crystal, space group, functional, result
Cs2MgBr2Cl2, "I4/mmm, tetragonal", MACE-MPA-0+D3(BJ) (machine-learned potential), elastic constant C44 4.25 GPa; highest zone-centre vibration of the computed cell 224.3 cm⁻¹; energy of mixing from Cs2MgCl4 and Cs2MgBr4 in the I4/mmm structure -12.43 meV/atom; Poisson's ratio (Hill average) 0.311; longitudinal speed of sound in a polycrystal 2.918 km/s; transverse speed of sound in a polycrystal 1.528 km/s
Rh-Co compound Rh3Co7, "P-6m2, hexagonal", PET-OMat-S (machine-learned potential), elastic constant C44 88.99 GPa; Poisson's ratio (Hill average) 0.260
HfZrTi3N5, I4mm, PET-OMAD-S (machine-learned potential), elastic constant C44 114.2 GPa; Poisson's ratio (Hill average) 0.257
Cu2PS4, I-42m, MACE-MPA-0 (machine-learned potential), elastic constant C44 28.48 GPa; Poisson's ratio (Hill average) 0.292; longitudinal speed of sound in a polycrystal 4.227 km/s; transverse speed of sound in a polycrystal 2.289 km/s; elastic Debye temperature 282.2 K